Compound	Symmetry	System	Theory	Remark	Surface energy [J m⁻²]
Mg4GaSn5	P4/mmm	(110) surface, 9.4 Å film	BEEF-vdW	doubtful: it includes the strain energy of another functional's geometry	0.43
LaTl5Te4	C2/m	(010) surface, 6.9 Å film	PET-MAD-S 1.6 (machine-learned potential)	-	0.34